Calculated properties

vdW-DF-cx run on Hf1 Nb1 Se2 Te2 in C2/m, no. 12, +1% equibiaxial strain in (100) finished: D(E) averaged from about 0.2 eV below to about 0.2 eV above EF = 0.521 states/eV per atom
GW (G₀W₀@r²SCAN) run on Cd3 Ga3 O14 Sb1 Si2 in P321, no. 150 finished: theoretical Eg = 4.2 eV
HSE03 run on Au2 Ca3 Cd2 Sb4 in P-3m1, no. 164, cell parameters taken from Ca3Au2Zn2Sb4 finished: theoretical Eg = 0.0 eV
PET-OMat-S+D3(BJ) (machine-learned potential) run on Ba2Cu4Sn2SeS5Te2 in P1 finished: min. optical phonon freq. at Γ (imag. as negative) = 35.62 1/cm